formula	space group	system	functional	remark	result
LiBi	P4/mmm	-	PBEsol + Boltzmann transport with electron-phonon scattering	the same calculation in r2SCAN missed its lab check on Hall coefficients for a constant mean free path; so anisotropic that a polycrystal's value can lie far from the mean	weak-field ordinary Hall coefficient at 295 K with the magnetic field along the a axis 1.50 ×10⁻¹⁰ m³/C; low-field ordinary RH (295 K, H ∥ c) 0.309 ×10⁻¹⁰ m³/C; ordinary Hall effect (OHE) coefficient averaged over orientations at 295 K (weak field, negative for electrons) 1.10 ×10⁻¹⁰ m³/C; phonon-limited Hall mobility at 295 K from direction-averaged transport coefficients 12 cm² V⁻¹ s⁻¹
BaAuSn₃	I4mm	r²SCAN geometry	r2SCAN + Boltzmann transport with a constant relaxation time	this method missed its lab check on Hall coefficients for a constant mean free path; so anisotropic that a polycrystal's value can lie far from the mean	weak-field ordinary Hall coefficient at 295 K with the magnetic field along the a axis 9.31 ×10⁻¹⁰ m³/C; low-field ordinary RH (295 K, H ∥ c) 7.71 ×10⁻¹⁰ m³/C; ordinary Hall effect (OHE) coefficient averaged over orientations at 295 K (weak field, negative for electrons) 8.78 ×10⁻¹⁰ m³/C
HfCo6Ge6	P6/mmm	r2SCAN structure	PBEsol + Boltzmann transport with a constant relaxation time	the same calculation in r2SCAN missed its lab check on Hall coefficients for a constant mean free path; so anisotropic that a polycrystal's value can lie far from the mean	weak-field ordinary Hall coefficient at 295 K with the magnetic field along the a axis 2.17 ×10⁻¹⁰ m³/C; low-field ordinary RH (295 K, H ∥ c) 5.83 ×10⁻¹⁰ m³/C; ordinary Hall effect (OHE) coefficient averaged over orientations at 295 K (weak field, negative for electrons) 3.39 ×10⁻¹⁰ m³/C
Ti₃B₄	Immm	r2SCAN-relaxed structure, a < b < c	HSE06 + Boltzmann transport with a constant relaxation time	the same calculation in r2SCAN missed its lab check on Hall coefficients for a constant mean free path; so anisotropic that a polycrystal's value can lie far from the mean	weak-field ordinary Hall coefficient at 295 K with the magnetic field along the a axis 1.96 ×10⁻¹⁰ m³/C; normal Hall coefficient at 295 K (low field along b, negative for n-type conduction) 0.478 ×10⁻¹⁰ m³/C; low-field ordinary RH (295 K, H ∥ c) -0.201 ×10⁻¹⁰ m³/C; ordinary Hall effect (OHE) coefficient averaged over orientations at 295 K (weak field, negative for electrons) 0.745 ×10⁻¹⁰ m³/C